Computed values

When CrO3 (Ama2, orthorhombic) (uniaxial [100] strain of +3%) is calculated with r2SCAN meta-GGA (remark: doubtful), the direction-averaged hole mass mh (harmonic mean) is 2.121 m0.
When a sheet of BiSb5Se9 (in-plane uniaxial ε = +2.4%, ⊥ shortest lattice translation) is calculated with LAK (remark: doubtful), the direction-averaged hole mass mh (harmonic mean) is 0.588 m0.
We ran r2SCAN+rVV10 on ZnPb3O4 (P4mm) (-0.5% uniaxial strain along [100]) and found that its direction-averaged hole mass mh (harmonic mean) is 1.514 m0, its energy difference ΔE with respect to the unstrained lattice is 0.028 meV/atom and its longitudinal stress in uniaxial tension (+) or compression (−) is -0.072 GPa.
We ran PBE+D3(BJ) on ordered Ge1.5Si1.5N4 (Pm, monoclinic) (-1.2% isotropic strain within the (100) plane) and found that its direction-averaged hole mass mh (harmonic mean) is 1.300 m0.
We ran r2SCAN+rVV10 on ordered Cd0.5Hg0.5I2 (P-4m2, tetragonal) and found that its direction-averaged hole mass mh (harmonic mean) is 0.616 m0.
When β-Si3N4 (P63/m) (+2% biaxial strain in the (0001) plane) is calculated with DFT (PBEsol) (remark: doubtful), the direction-averaged hole mass mh (harmonic mean) is 1.171 m0 and the energy difference ΔE with respect to the unstrained lattice is 13.91 meV/atom.
We ran r2SCAN+D3(BJ) on ordered W0.5Mo0.5Se2 (P-6m2, hexagonal) (+2% biaxial strain in (0001), no Poisson relaxation) and found that its direction-averaged hole mass mh (harmonic mean) is 0.798 m0, its energy difference ΔE with respect to the unstrained lattice is 11.96 meV/atom and its average in-plane stress (σxx + σyy)/2 (tensile > 0) is 4.517 GPa.
When AlAs5Ga5P (P3m1, trigonal) (uniaxial [1-100] strain of +1%) is calculated with DFT (PBE), the direction-averaged hole mass mh (harmonic mean) is 0.094 m0, the energy difference ΔE with respect to the unstrained lattice is 0.722 meV/atom and the longitudinal stress in uniaxial tension (+) or compression (−) is 1.091 GPa.
When S (P3221) is calculated with DFT (PBE), the direction-averaged hole mass mh (harmonic mean) is 1.924 m0.
When Ba2O6SnZr (P4/mmm, tetragonal) is calculated with DFT (PBE), the direction-averaged hole mass mh (harmonic mean) is 1.372 m0.
We ran revPBE on cubic KO3Ta (+0.8% isotropic strain within the (111) plane) (remark: doubtful) and found that its direction-averaged hole mass mh (harmonic mean) is 1.527 m0.
We ran DFT (PBE) on BiF6Tl3 (Fm-3m, cubic) and found that its direction-averaged hole mass mh (harmonic mean) is 0.394 m0.
We ran DFT-LDA on olivine-type Mg2S4Sn (uniaxial [010] strain of -1.2%) and found that its direction-averaged hole mass mh (harmonic mean) is 0.926 m0.
We ran RPBE on AsCa4O3Rb (P-6m2, hexagonal) and found that its direction-averaged hole mass mh (harmonic mean) is 2.221 m0.
When ordered Sn0.5Si0.5O2 (Pmma, orthorhombic) (pressure: 6 GPa) is calculated with DFT (PBE) (remark: doubtful), the direction-averaged hole mass mh (harmonic mean) is 1.519 m0.
When C2HfSi (P3m1, trigonal) is calculated with r2SCAN meta-GGA, the direction-averaged hole mass mh (harmonic mean) is 0.869 m0.
When wurtzite CSi (-1.5% isotropic strain within the (0001) plane) is calculated with r2SCAN meta-GGA, the direction-averaged hole mass mh (harmonic mean) is 0.680 m0, the energy difference ΔE with respect to the unstrained lattice is 9.484 meV/atom and the average in-plane stress (σxx + σyy)/2 (tensile > 0) is -10.09 GPa. Experiment gives unstrained CSi (alpha, wurtzite, P63mc) a hole mass of 1 m_e (300 K).
We ran r2SCAN meta-GGA on MoO6Te (Cmmm, orthorhombic) (remark: doubtful) and found that its direction-averaged hole mass mh (harmonic mean) is 1.681 m0.
We ran revPBE on Hf3N8Si3 (R3, rhombohedral) (+1.12% shear deformation between [0001] and [1-100]) and found that its direction-averaged hole mass mh (harmonic mean) is 1.538 m0.
When Ge3Si2Sn (C222, orthorhombic) is calculated with GLLB-SC, the direction-averaged hole mass mh (harmonic mean) is 0.107 m0.
We ran DFT (PBE) on ordered Cd0.5Zn0.5SnO3 (R3, rhombohedral) (remark: doubtful) and found that its direction-averaged hole mass mh (harmonic mean) is 2.617 m0.
When Sc3InAlN5 (Cm) (+3.6% biaxial strain in the (100) plane, other dimensions held) is calculated with DFT (PBEsol), the direction-averaged hole mass mh (harmonic mean) is 0.527 m0.
When ordered AlAs0.5Sb0.5 (R3m, rhombohedral) is calculated with MS2, the direction-averaged hole mass mh (harmonic mean) is 0.242 m0.
When ordered RbCl0.6Br0.4 (Immm, orthorhombic) (+0.5% isotropic strain within the (001) plane) is calculated with DFT (PBEsol) (remark: doubtful), the direction-averaged hole mass mh (harmonic mean) is 1.912 m0.
We ran PBEsol+D3 on ordered In0.75Ga0.25S (P3m1, trigonal) (in the In3GaSe4 lattice) and found that its direction-averaged hole mass mh (harmonic mean) is 0.444 m0.
When ordered Sc0.5In0.5N (R-3m, rhombohedral) (pressure: 12 GPa) is calculated with DFT (PBEsol), the direction-averaged hole mass mh (harmonic mean) is 0.391 m0.
When O9Pb3SnTi2 (Cm, monoclinic) is calculated with r2SCAN+SOC, the direction-averaged hole mass mh (harmonic mean) is 0.664 m0.
We ran TASK on ordered Ga1.5Al0.5O3 (Cm, monoclinic) (-1.5% isotropic strain within the (010) plane) (remark: doubtful) and found that its direction-averaged hole mass mh (harmonic mean) is 3.622 m0.
We ran DFT (PBEsol) on GeHfO4 (P-4m2, tetragonal) (remark: doubtful) and found that its direction-averaged hole mass mh (harmonic mean) is 1.532 m0.
We ran GLLB-SC on ordered HfS0.5Se1.5 (P3m1, trigonal) and found that its direction-averaged hole mass mh (harmonic mean) is 0.296 m0.
We ran DFT-LDA on Ga2Se4Sr (Cccm, orthorhombic) (+2.4% isotropic strain within the (010) plane) and found that its direction-averaged hole mass mh (harmonic mean) is 0.664 m0.
When ordered Si0.5Ge0.5O2 (P21, monoclinic) is calculated with rSCAN (remark: doubtful), the direction-averaged hole mass mh (harmonic mean) is 3.598 m0.